* monoclinic Ga2SSeTe in No. 8: DFT (PBEsol) bulk modulus B 30 GPa
* monoclinic CoMnNiSe3 in No. 11, freestanding sheet, 2L: r2SCAN+rVV10 (remark: doubtful) cleavage energy 0.43 J/m^2